DFT results

Crystal; Symmetry; Method; Result; experimental value
Ba2Yb2Bi2O; I4/mmm; r2SCAN+rVV10; "density 8.24 g/cm³; energy above competing phases -44 meV/atom; cohesive energy 4.20 eV/atom; states at Fermi level 0.20 per eV per atom"; -
Cs2Ba8Te9; R-3m; r2SCAN+rVV10; volume 44.5 Å³/atom; -
K3MnS4; I-43m; DFT (r2SCAN); energy of formation -1.07 eV/atom; -
AgGaGeSe4; I-4; r2SCAN+rVV10; "density 5.29 g/cm³; energy above competing phases -6 meV/atom; cohesive energy 3.44 eV/atom"; AgGaGeSe4 (tetragonal, I-42d): density = 5.389 g/cm³ (calculated from X-ray cell)